Simulation summary

m-ZrO$_{2}$ (space group P21/c) with uncompensated oxygen vacancies at 6.25% of oxygen sites, relaxed lattice, Zr$_{32}$O$_{60}$ simulation cell
functional: PBEsol
remark: not checked against measurements
shortest pseudocubic lattice parameter: 5.118 Å
intermediate pseudocubic lattice parameter: 5.209 Å
longest pseudocubic lattice constant: 5.271 Å

monoclinic (P21/c) ZrO2 with La on 6.25% of the cation sites, Si on 3.12% of the cation sites and compensating vacancies on 1.56% of the O sites, stress-free, one quasi-random Zr29La2SiO63 cell
functional: HSE06
remark: not checked against measurements
shortest pseudocubic lattice parameter: 5.200 Å
intermediate pseudocubic lattice parameter: 5.208 Å
longest pseudocubic lattice constant: 5.374 Å

tetragonal (P42/nmc) Hf0.5Zr0.5O2 with S on 6.25% of the anion sites, stress-free, Hf$_{16}$Zr$_{16}$O$_{60}$S$_{4}$ SQS supercell, one configuration
functional: HSE06
remark: not checked against measurements; the tetragonal cell is distorted, and is tetragonal only on average
shortest pseudocubic lattice parameter: 5.150 Å
intermediate pseudocubic lattice parameter: 5.175 Å
longest pseudocubic lattice constant: 5.313 Å

P21/c monoclinic phase of ZrO$_{2}$ with La dopants at 12.5% of cation sites and charge-neutralizing O vacancies at 3.12% of sites, stress-free, Zr$_{28}$La$_{4}$O$_{62}$ SQS supercell, one configuration
functional: LDA
remark: not checked against measurements
shortest pseudocubic lattice parameter: 5.166 Å
intermediate pseudocubic lattice parameter: 5.222 Å
longest pseudocubic lattice constant: 5.294 Å

non-polar orthorhombic (Pbcn) HfO2 with Sc on 6.25% of the cation sites, compensating vacancies on 1.56% of the O sites and uncompensated vacancies on 3.12% of the O sites, stress-free, Hf$_{30}$Sc$_{2}$O$_{61}$ SQS supercell, one configuration
functional: r2SCAN+rVV10
remark: not checked against measurements
shortest pseudocubic lattice parameter: 4.920 Å
intermediate pseudocubic lattice parameter: 5.184 Å
longest pseudocubic lattice constant: 5.649 Å

t-ZrO$_{2}$:La (P42/nmc) with 6.25% La on the cation sublattice and 1.56% charge-compensating V_O on the O sublattice, +2% biaxial strain relative to the polar phase's (111) plane, lowest-energy orientation for this phase, one Zr$_{30}$La$_{2}$O$_{63}$ SQS cell
functional: r2SCAN+rVV10
remark: not checked against measurements; the tetragonal cell is distorted, and is tetragonal only on average
shortest pseudocubic lattice parameter: 5.145 Å
intermediate pseudocubic lattice parameter: 5.166 Å
longest pseudocubic lattice constant: 5.264 Å

antipolar orthorhombic (Pbca) ZrO2 with B on 6.25% of the cation sites and compensating vacancies on 1.56% of the O sites, stress-free, one quasi-random Zr30B2O63 cell
functional: LDA
remark: not checked against measurements
shortest pseudocubic lattice parameter: 5.013 Å
intermediate pseudocubic lattice parameter: 5.021 Å
longest pseudocubic lattice constant: 5.191 Å

HfO$_{2}$, tetragonal, S.G. P42/nmc, cation sites 6.25% Al and 6.25% Ta, -2% biaxial strain relative to the polar phase's (001) plane, lowest-energy orientation for this phase, one Hf$_{28}$Al$_{2}$Ta$_{2}$O$_{64}$ SQS cell
functional: r2SCAN
remark: not checked against measurements; the tetragonal cell is distorted, and is tetragonal only on average
shortest pseudocubic lattice parameter: 4.891 Å
intermediate pseudocubic lattice parameter: 5.151 Å
longest pseudocubic lattice constant: 5.284 Å